Calculated properties

According to r²SCAN+rVV10, cubic perovskite CsCdCl3 has an electron effective mass for density of states calculations of 0.27 m_e, an effective density of states at the conduction band edge at room temperature of 3.6e+18 cm^-3, a spacing of the two lowest CBs of 4.03 eV, a hole mass of 0.84 m_e, a hole DOS effective mass of 4.7 m_e and an effective density of states at the valence band edge at room temperature of 2.6e+20 cm^-3. At the r²SCAN level, YAg2Zn9 [R-3m] shows a 450 nm reflectance of 67 %, a 550 nm reflectance of 62 %, a 633 nm reflectance of 60 % and a 650 nm reflectance of 60 %. At the r²SCAN+rVV10 shifted to the HSE06 gap level, NaBeInBr4 [P21/m] shows a n (λ = 589 nm, E at 7° to a) of 2.00, a n (E ∥ b, λ = 589 nm) of 2.02 and an index of refraction at 589 nm almost perpendicular to the ab-plane of 2.07. At the HSE06 level, ZrNiAl-type ErAgSn (remark: 4f levels left out) shows a calculated E_gap of 0.00 eV. At the r²SCAN level, MnCo2Pt9 [P4/mmm] shows a ħω_p of 5.43 eV, a root mean square (RMS) electron velocity on the Fermi surface of 4.66 ×10⁵ m/s, a ρ0λ product of 8.80 ×10⁻¹⁶ Ω m², a plasma frequency along the direction where it is lowest of 5.01 eV, an ωp,max of 5.63 eV and a product of bulk resistivity and mean free path (ρ0λ) along the optimal axis of 8.21 ×10⁻¹⁶ Ω m². According to r²SCAN, ScFe2RuC [P4/mmm] has a volume-normalised absorption cross-section of a small spherical particle in water over 400–700 nm of 12 μm²/μm³ and a volume-normalised absorption cross-section of a small spherical particle in water over 700–1350 nm of 5.5 μm²/μm³. According to r²SCAN, δ-Cu7In3 has a modulus of rigidity (G) of 49.1 GPa, an E of 129 GPa, a Poisson's ratio σ of 0.32, a density of 9.10 g/cm³, an inverse volume compressibility of 118 GPa and an A^U of 0.21. At the r²SCAN+rVV10 level, Cs2Hg2I4Br2·H2O [Pc] shows a heat of formation of -1.04 eV atom⁻¹.